Simulation summary

TASK gives V_O + F near the interface of a-Al2O3 on a-SiO2 (a-Al2O3 side of interface 1, d = 2.6 Å) (remark: one site in one model; includes a wider rearrangement of the stack; the same calculation in HSE06 missed its lab check) a +1/-1 CTL referenced to the VBM of amorphous Al2O3 of 4.50 eV.
DFT (r2SCAN) predicts that Mn diffusion along the Σ13 (510)[001] symmetric tilt grain boundary in fcc Cu (remark: this method missed its lab check) has an E(substitutional Mn) − E(most stable Mn state there) of 0.00 eV, a relative energy of the substitutional Mn–vacancy pair on Cu sites, referenced to the most stable Mn state there of 0.32 eV and an excess energy of interstitial or interstitialcy Mn over the most favorable Mn state there of 0.42 eV.